According to r²SCAN, MgBe2Te3 (space group Cc) has a lattice thermal conductivity in its best direction at 300 K by the Boltzmann equation in r2SCAN of 15.79 W/(m K). At the r2SCAN+rVV10 level, AgCuIn2Se4 (space group I-4) shows a density of 5.76 g/cm³, an energy above competing phases of 4 meV/atom and a cohesive energy of 3.44 eV/atom. According to r2SCAN+rVV10, silicon oxide phosphate (space group R-3) has a formation energy of -2.64 eV per atom. At the r2SCAN+U level, Magnéli phase V5O9 (space group P-1) shows a density of 4.67 g/cm³, an energy above competing phases of 1 meV/atom and a states at Fermi level of 0.12 per eV per atom. According to Meep, on r2SCAN+rVV10, Sc3In2Te6 (space group C2/m) has a wire-grid extinction ratio at 193 nm of 11.9 dB and a wire-grid transmittance at 193 nm of 25 %. At the r²SCAN level, Hf2CuSi2 (301) (space group P4/mbm) shows a surface energy of 1.85 J/m². According to Ziman's formula (on r2SCAN's electron-phonon coupling, with PBEsol's spin-orbit correction), LuB2C2 (space group P4/mbm) has a rise of the phonon-limited resistivity with temperature at 300 K in r2SCAN, with any correction for spin-orbit coupling of 0.459 % per K. At the a photodiode's simulation (drift-diffusion, with HSE06's gap and carriers and r2SCAN+rVV10's spectrum) level, BaSbO2Cl (space group Cmcm) (remark: for evenly absorbed light, since the calculation absorbs none) shows a photodiode bandwidth of 1.78 GHz and a saturation current density of 983.1 A/cm². At the r²SCAN level, LaCr2Si2C (space group P4/mmm) shows a volume of 15.0 Å³ per atom. At the r2SCAN+rVV10 with independent particles and HSE06's gap, at long wavelengths level, Ga2Se5 (space group I4/m) (gap: HSE06, wavelength: 800, thickness: 500) shows a long-wave refractive index by independent particles of 3.165 and a long-wave birefringence by independent particles of 0.701. At the r²SCAN level, Sr5Nb4O15 (space group P-3m1) shows an electronic permittivity by r2SCAN of 4.50. According to r²SCAN, SmCuSb2 (103) (space group P4/nmm) has a work function of 4.19 eV.